Computed values

Task: estimate the r²SCAN result for Mn4GaAlN2 [P-6m2, #187] (remark: doubtful).
Answer: volume 11.6 Å³/atom

Task: estimate the PET-OMAD-S+D3(BJ) (machine-learned potential) result for Cu2InAlS2Se2 [P1, #1] (at 6 GPa).
Answer: volume 19.0 Å³/atom